We ran revPBE on the (101) surface of Fe2B [I4/mcm] (8.0 Å film) and found that its electronic DOS in a window of about ±0.2 eV centered on the Fermi energy is 0.761 states/eV per atom, its spin polarization near the Fermi level is -28.91 % and its largest single-site spin moment (m_max) is 2.409 μB. When the (110) surface of L10 IrV [P4/mmm] (5.8 Å film) is calculated with GGA-PBEsol, the electronic DOS in a window of about ±0.2 eV centered on the Fermi energy is 1.244 states/eV per atom.